one added water molecule (whole or as two hydroxyls) in amorphous In-Zn oxide (In:Zn = 5:1), at a site beside a void where it rests at charge 0 as two hydroxyls, with O bonded to In at 2.14 Å, In at 2.16 Å, and O bonded to In at 2.29 Å, In at 2.29 Å, In at 2.34 Å, Fermi level at the conduction band minimum, against water vapour | DD-PBE0 (remark: a learned potential made the glass; not checked against measurements, and a related check on crystals missed; without dispersion; one site in one model; includes a lasting rearrangement of the glass) | formation energy in charge state 0: -0.91 eV
Co(CH3CH(CH3)NC(CH2)NCH(CH3)CH3)(iPr-amd) adsorbed on Si-terminated CoSi2(111), iPr-amd: N,N'-diisopropylacetamidinate | optB88-vdW//rev-vdW-DF2 (remark: the same calculation in rev-vdW-DF2 missed its lab check) | E_f (vs. Co(s), CH4(g), NH3(g), H2(g)): 11.72 eV
BH2 on O-precovered Mo(110) (8.0 O/nm²), 1.12 nm² cell | rev-vdW-DF2 (remark: this method missed its lab check on clean surfaces) | formation energy with BH3(g) and H2(g) as reference states: -1.79 eV | shift in adsorption energy vs. the clean surface (positive if weaker): 0.67 eV
(N2)_i in a-InGaO (In:Ga = 1:2), at a site beside a void where it rests at charge 0 as an N2 molecule, with N bonded to In at 2.55 Å, and N bonded to Ga at 2.12 Å, Fermi level at the conduction band minimum, against N2 gas | HISS (remark: a learned potential made the glass; not checked against measurements; without dispersion; one site in one model) | formation energy in charge state 0: 2.15 eV